DFT results

## loss of one H atom from adsorbed CCH2CH2CCCH2CHC to the Ru(0001) surface, leaving CCH2CH2CCCHCHC* and H*
r2SCAN+rVV10//rev-vdW-DF2 results
remark: not checked against measurements
reaction energy (each species adsorbed separately): -0.22 eV

## methylated a-SiO2 (SiOCH model) with 2.8 Si-CH3 and 1.4 OH per nm², reaction [C2H2O2]H* + RuO4 → [C2H2O2]ORuO2(OH)* at a full inhibitor layer of acetic acid (bound by AcOH + OH* → C2H3O2* + H2O; 0.7 per nm²), surface cell area 1.45 nm²
HSE06-D3(BJ)//r2SCAN+rVV10 results
remark: not checked against measurements; one patch of a glass that a learned potential made; the slab may have a lower form
reaction energy (from the separated reactants to the adsorbed products): -1.65 eV

## otherwise clean Si(001)-2×1, with its top layer of Ge, reaction Ge2H5* → GeH2* + GeH3* (decomposition of an adsorbed fragment; the group's GeH3 moves to a surface Ge atom that is three or more bonds from its site, and its Ge atom bonds to a surface Ge atom that is bonded to its site) at the two atoms of one dimer (Ge-Ge2H5 and Ge-H), 2.36 nm² cell
rev-vdW-DF2//r2SCAN+rVV10 results
remark: not checked against measurements; other bonds change too
reaction energy: -0.62 eV

## the reaction Ir(cyclo[CCH2CH2CHCHCH2CH2CH])(MeCp)* → Ir(MeCp)* + cyclo[CCH2CH2CHCHCH2CH2CH]* on Ir(211)
optB88-vdW//rev-vdW-DF2 results
remark: this method puts whole depositions too far uphill
reaction energy (each species adsorbed separately): -0.41 eV